Calculated properties

According to DFT-PBEsol, a self-supporting film (orientation (111), thickness 2.2 nm) of cobalt metal (Fm-3m, No. 225) (11 atomic layers) has a density of states at the Fermi level of 1.19 states/(eV atom). At the rev-vdW-DF2 level, the reaction CH3N(CH)CH2* → CH3NCH* + CH2* on Cu(111) (remark: not checked against measurements) shows a reaction energy (each species adsorbed separately) of 0.54 eV. According to r2SCAN+rVV10//rev-vdW-DF2, the reaction HCHO* → CH2* + O* on Al-terminated θ-CuAl2(001) (remark: not checked against measurements) has a reaction energy (each species adsorbed separately) of -1.82 eV. At the LAK on r2SCAN geometries level, a Ga atom (bonded to 4 O; 3.67 Å from the defect) at interstitial H (charge -1; as H on metal; nearest metals Zn at 1.7 Å, In at 1.9 Å, Zn at 2.7 Å, In at 2.9 Å and Ga at 3.3 Å) in amorphous InGaZnO4 (remark: such values missed their lab check; a learned potential made the glass; usually not the lowest form at this charge; includes a lasting rearrangement of the glass) shows a quadrupole coupling C_Q of ⁷¹Ga of 24.1 MHz. At the CCSD(T) with measured sublimation enthalpies level, the reaction 1/2 [RhCl(CO)2]2(g) + 1/2 SiH4(g) → Rh(s) + 1/2 SiCl2(g) + 2 CO(g) + H2(g) shows a reaction enthalpy at 298 K of 0.86 eV. According to ωB97X-D3(BJ), gaseous Ti(NMe2)2⁺ (doublet, cation of: bis(dimethylamido)titanium) has a zero-point energy of 4.463 eV. At the optB88-vdW//rev-vdW-DF2 level, AlCl adsorbed on the Ru (0001) facet (remark: the same calculation in rev-vdW-DF2 missed its lab check) shows an adsorption energy (negative if bound) of -3.00 eV and a formation energy (against Al(s), HCl(g) and H2(g)) of -2.80 eV. According to ωB97M-V//ωB97X-D3(BJ), the gas-phase ion-pair formation e⁻ + Ir(PMe3) → Ir⁻ + PMe3⁺ + e⁻ (remark: not checked against measurements) has a thermochemical threshold energy at 0 K of 8.94 eV. At the optB88-vdW//r2SCAN+rVV10 level, methanethiol adsorbed on a-HfO2 (6.7 OH/nm²) (1.19 nm² cell) (remark: not checked against measurements; one patch of a glass that a learned potential made) shows a molecular adsorption energy (negative if bound) of -0.88 eV. At the DD-r2SCAN level, Al_Si in disilicon dinitride oxide (Cmc2_1, No. 36) (net spin 1 μB at charge 0 and 0 μB at charge -1) (remark: such values missed their lab check) shows a relaxation energy (charge 0, from the geometry of charge -1) of 1.01 eV, a Huang Rhys factor (charge 0, from the geometry of charge -1) of 14, an effective phonon energy (charge 0, along the 0/-1 configuration coordinate) of 62 meV, a relaxation energy (charge -1, from the geometry of charge 0) of 1.22 eV, a Huang Rhys factor (charge -1, from the geometry of charge 0) of 16 and an effective phonon energy (charge -1, along the 0/-1 configuration coordinate) of 71 meV. At the rev-vdW-DF2 on r2SCAN+rVV10 geometries level, a single Hf adatom on suspended graphene containing a H-passivated divacancy, one H on each of its 4 edge atoms (remark: the same calculation in r2SCAN+rVV10 missed its lab check; a lower state that displaces an atom of the sheet isn't counted) shows a binding energy (at its deepest site, against the free atom, positive if bound) of 3.63 eV and an energy relative to an adatom on the pristine sheet (at its deepest site) of -2.01 eV. According to a mean-field microkinetic model on r2SCAN+rVV10//rev-vdW-DF2 (worse than guessing on published processes), thermal ALD of PtSi on Si-terminated PtSi(011) (b < a < c setting) using PtCl2(CO)2 followed by SiH2Cl2 (doses: 10 Pa for 2 s then 100 Pa for 10 s, with 5 s purges) (remark: this model missed its lab check; growth from the precursor alone may be false; the model has no sink for the precursor's carbon, so any that stays limits growth; no sign that the precursor is stable; some by-products' volatility is assumed; saturation is unsure, as dense layers rebuild the surface; a dose's limit may be the assumed depth at some temperatures) has a highest temperature of the ALD window (scanned from 50 to 400 °C) of 400 °C. At the optB88-vdW on rev-vdW-DF2 geometries level, an ordered monolayer of the carboxylic acid C9H18O2 (R-COOH → RCOO* + ½ H2, R = octyl) on bare W(110) (remark: not checked against measurements; a small difference, which magnifies errors; at one density or more, a carboxylate has bent over, and binds through its carbon too) shows a reaction energy per added molecule (on going from 3.54 to 4.04 per nm², negative if favourable) of -2.2 eV and a reaction energy per added molecule (on going from 4.04 to 4.72 per nm², negative if favourable) of -3.8 eV. At the harmonic transition-state theory on r2SCAN+rVV10//rev-vdW-DF2 level, the reaction Si2H6* + Cl* → SiH3SiH2* + HCl* on Si-terminated NbSi2(10-12) (remark: the same calculation in rev-vdW-DF2 missed its lab check on barriers) shows a log10 of the forward rate constant in s⁻¹ (200 °C, per site at unit coverages) of -0.6, a log10 of the forward rate constant in s⁻¹ (300 °C, per site at unit coverages) of 1.9, a log10 of the forward rate constant in s⁻¹ (400 °C, per site at unit coverages) of 3.7 and a log10 of the backward rate constant in s⁻¹ (300 °C, per site at unit coverages) of 6.8. According to DFT-r2SCAN, the 19 non-hydroxyl O atoms (those within 4 Å of the defect) at an O vacancy holding two H (charge +2; as one H on metal and a hydroxyl; the missing O was bonded to 1 In and 2 Ga; nearest metals In at 1.8 Å, Ga at 1.8 Å, Ga at 2.7 Å, Ga at 2.9 Å and Ga at 3.5 Å) in amorphous oxide of In and Ga in the atomic ratio 3:1 (remark: not checked against measurements; a learned potential made the glass; without the cell's charged background, about 0.2 eV higher per unit of positive charge) has a mean initial-state O 1s binding-energy shift (relative to the same atoms without the defect) of 0.08 eV. At the HSE06 on r2SCAN geometries level, an O atom (bonded to 4 In; 3.25 Å from the defect) at interstitial H (charge -1; as H on metal; nearest metals Zn at 1.7 Å, In at 2.0 Å, Zn at 2.7 Å, In at 2.8 Å and In at 3.2 Å) in amorphous oxide of In and Zn in the atomic ratio 2:1 (remark: such values missed their lab check; a learned potential made the glass; usually not the lowest form at this charge) shows a quadrupole coupling C_Q of ¹⁷O of 4.24 MHz. At the HSE06 on r2SCAN geometries level, LN (R3c, No. 161) (LiNbO3-type structure, in hydrostatic tension) (remark: past the first instability in r2SCAN; on a coarse k-mesh that may miss the band edges) shows a band gap (at r2SCAN's highest stress) of 4.87 eV. According to DFT-PBEsol, wurtzite AlN with 8.33% Zn and 8.33% Hf on the cation sublattice ((0001) film at -3% biaxial strain, one quasi-random Al40Zn4Hf4N48 cell) (remark: the same calculation in r2SCAN+rVV10 missed its lab check) has an optical permittivity perpendicular to c of 5.00 and an optical permittivity along c of 5.38. According to rev-vdW-DF2, the reaction CH3CHC* → CH2CHC* + H* on Mo(321) has a C-H distance in the transition state (breaking bond) of 1.49 Å, a magnitude of the transition state's imaginary frequency (rigid slab) of 950 cm-1, a net Bader charge on the adsorbate in the transition state of -1.37 e and a zero-point correction to the forward barrier of -0.11 eV. According to RPBE//r2SCAN+rVV10, the etch step (*O)SiF3 + HCl(g) → *OH + SiClF3(g) (HCl breaking the last Si-O back bond; once the site has reacted with 2 HF) on amorphous SiO2 with 4.1 OH per nm² (at a site where one Si atom starts bonded to F at 1.57, F at 1.57, F at 1.57, O at 1.59 Å, 1.45 nm² cell) (remark: r2SCAN+rVV10 missed its lab check on barriers; one patch of a glass that a learned potential made; one site of one small amorphous model; the surface is metastable, as it has a lower form) has an activation barrier (from the adsorbed state) of 1.58 eV, a transition-state energy (relative to the separated reactants) of 1.40 eV and a reverse barrier (from the adsorbed products) of 1.13 eV. According to ωB97M-V//PBE0-D3(BJ), the gas-phase reaction Ge(NMe2)2(OH)2 → Ge(NMe2)(OH)2 + NMe2 (remark: not checked against measurements) has a bond dissociation enthalpy at 298 K of 304.4 kJ/mol, a Gibbs energy of reaction at 298 K and 1 bar of 246 kJ/mol, a Gibbs energy of reaction at 500 K and 1 bar of 205 kJ/mol and a Gibbs energy of reaction at 700 K and 1 bar of 164 kJ/mol. At the CCSD(T)//ωB97X-D3(BJ) level, gaseous AsClBr (name: bromochloroarsenic) (remark: not checked against measurements; a ground state's spin is unsure) shows an adiabatic electron affinity of 1.87 eV and an anion vertical detachment energy of 1.98 eV. At the DD-PBE0 on HSE06 geometries level, Y_Si in diamond cubic elemental silicon (charge 0, spin 1/2, about C1 symmetry, nucleus: Si with 4 Si at 2.35 to 2.36 Å, 5.33 Å from the atom with the most spin) (remark: sensitive to the k-mesh) shows a net spin on the atom (in its Voronoi cell) of 0.024 electrons. According to rev-vdW-DF2//r2SCAN+rVV10, the reaction MoO2Cl2 → MoO2Cl* + Cl* on bare iridium(111) (1.02 nm² cell) (remark: r2SCAN+rVV10 missed its lab check on barriers; a higher saddle may lie on the way) has a transition-state energy (relative to the separated reactants) of -1.83 eV and a largest barrier from a minimum on the path itself of 0.04 eV. According to r2SCAN+rVV10, Ca-doped polar orthorhombic HfO2 (Pca2₁) with Ca on 3.12% of cation sites and charge-compensating vacancies on 1.56% of O sites ((111) film at +3% biaxial strain, one quasi-random Hf31CaO63 cell, uniform polarization reversal through the tetragonal structure) (remark: not checked against measurements; the tetragonal structure is no minimum here, so the path may pass by others) has a switching barrier of 32.9 meV per formula unit, an energy of the reversed state relative to the start, with the dopants left in place of 6.6 meV per formula unit, a spontaneous polarization (half the charge switched along c) of 39.4 μC/cm² and a spontaneous polarization (normal to the film) of 22.1 μC/cm². According to PBEsol ΔSCF on r2SCAN+rVV10 geometries, an N atom (in C4H12NSi; bonded to 2 C and Si; accepting an H bond from N) of the adsorbed product of the step N-H* + SiMe2(NMe2)2 → N-SiMe2(NMe2)* + HNMe2 on β-Si3N4(0001) surface with 6.0 NH2 and 6.0 NH groups per nm² (coverage 0.67 per nm²) (remark: not checked against measurements; the product may have lower forms) has a core-level N 1s binding-energy shift (relative to N bonded to 2 C and Si in gaseous SiMe2(NMe2)2) of -1.00 eV. According to DFT-r2SCAN, a Si dangling bond (backed by three O) near the interface of SiO2 on Si(001) (model 3) (3.6 Å into the amorphous SiO2 from interface 2, total charge 0, reaction: Si-H + H′2 → Si-H′ + HH′) (remark: one path at one site in one model; the same calculation in HSE06 missed its lab check) has a forward barrier of 2.34 eV, a reverse barrier of 2.63 eV and a reaction energy (final less initial state) of -0.29 eV. According to r2SCAN+rVV10, Sc-doped wurtzite AlN with Sc on 16.7% of cation sites, confined to alternate (0001) planes (stress-free, Al40Sc8N48 cell) has a static permittivity perpendicular to c (at fixed strain) of 8.68 and a static permittivity along c (at fixed strain) of 10.48. According to r2SCAN+rVV10, the reaction Ru(tmm)(CO)3 → Ru(tmm)(CO)2* + CO (Ru(tmm)(CO)3 = tricarbonyl(trimethylenemethane)ruthenium) at a full inhibitor layer of butylphosphonic acid (bound by BuPO3H2 + OH* → PC4H10O3* + H2O; 1.4 per nm²) on amorphous WO3 with 4.1 OH/nm² (model of the native oxide on W) (1.46 nm² cell) (remark: not checked against measurements; one patch of a glass that a learned potential made) has a reaction energy (from the separated reactants to the adsorbed products) of 0.63 eV and a reaction energy (from the separated reactants to the separated products) of 0.86 eV. According to PBEsol + transition-state theory with r2SCAN vibrations, rhodium monosilicide (Pnma, No. 62) (0.2 at.% excess Si) (remark: the same calculation in r2SCAN missed its lab check on diffusion in compounds; a lower path may exist) has a Arrhenius activation energy at 300 °C of the net-transport (not tracer) diffusivity of whole formula units (along c) of 3.08 eV, a log10 of the net-transport (not tracer) diffusivity of whole formula units in cm²/s at 100 °C (along c) of -46.4, a log10 of the net-transport (not tracer) diffusivity of whole formula units in cm²/s at 300 °C (along c) of -31.9 and a log10 of the net-transport (not tracer) diffusivity of whole formula units in cm²/s at 400 °C (along c) of -27.9. According to HISS + transition-state theory with a kT/h prefactor, N_2O≡Si dangling bond near the Si(001)/Si2N2O interface (3.4 Å into the amorphous Si2N2O from interface 2, total charge 0, reaction: Si-H + HF → Si-F + H2) (remark: one path at one site in one model; not checked against measurements) has a log10 of the zero-point-corrected reverse rate per second (at 125 °C) of -18.9 and a log10 of the zero-point-corrected reverse rate per second (at 400 °C) of -5.6. At the optB88-vdW//rev-vdW-DF2 level, SiH3 on Si-terminated C54-TiSi2(111) (remark: the same calculation in rev-vdW-DF2 missed its lab check) shows a formation energy (against SiH4(g) and H2(g)) of -0.35 eV.